1. ZrPtSi3 (space group P2/m): DFT (r2SCAN) interband ε2 (3 eV) 18, interband ε2 (5 eV) 12
2. cubic Ba3RhBi (space group No. 221): r2SCAN+rVV10 interband ε2 (3 eV) 10, interband ε2 (5 eV) 6.1
3. rhombohedral Ba2Pd3Ag (space group No. 166): DFT (r2SCAN) interband ε2 (3 eV) 13, interband ε2 (5 eV) 5.4
4. Ca2Pt2Ag (space group Immm): DFT (r2SCAN) interband ε2 (3 eV) 9.3, interband ε2 (5 eV) 6.1
5. cubic TiCoPtZn (space group No. 216): DFT (r2SCAN) interband ε2 (3 eV) 19, interband ε2 (5 eV) 9.2
6. ZrCu4Zn4 (space group I4/mmm): DFT (r2SCAN) interband ε2 (3 eV) 13, interband ε2 (5 eV) 8.1
7. tetragonal BaMg2AgGa (space group No. 107): DFT (r2SCAN) interband ε2 (3 eV) 7.3, interband ε2 (5 eV) 3.6
8. trigonal Y2PdGa6 (space group No. 164): DFT (r2SCAN) interband ε2 (0.5 eV) 80, interband ε2 (0.75 eV) 51, interband ε2 (1 eV) 44, interband ε2 (1.25 eV) 45, interband ε2 (1.5 eV) 33, interband ε2 (2 eV) 23
9. InTiS2 (space group P3m1): r2SCAN+rVV10 interband ε2 (3 eV) 5.1, interband ε2 (5 eV) 8.7
10. monoclinic Zr2Pd3Pt4 (space group No. 12): DFT (r2SCAN) interband ε2 (0.5 eV) 50, interband ε2 (0.75 eV) 40, interband ε2 (1 eV) 44, interband ε2 (1.25 eV) 35, interband ε2 (1.5 eV) 33, interband ε2 (2 eV) 26
11. Y6Ge2BiTe3 (space group C2/m): r2SCAN+rVV10 interband ε2 (3 eV) 9.1, interband ε2 (5 eV) 10
12. La6TeSe2S3 (space group C2/m): r2SCAN+rVV10 interband ε2 (0.5 eV) 87, interband ε2 (0.75 eV) 48, interband ε2 (1 eV) 22, interband ε2 (1.25 eV) 8.3, interband ε2 (1.5 eV) 4.7, interband ε2 (2 eV) 2.3